DFT results

* LaZr2Ir2 [I4/mmm]: DFT (PBEsol) density of states within about 0.2 eV of the Fermi level 0.734 states/eV per atom, shear modulus (Hill average) 33.94 GPa, Young's modulus (Hill average) 94.00 GPa, elastic constant C11 191.8 GPa, elastic constant C12 107.5 GPa, elastic constant C13 111.2 GPa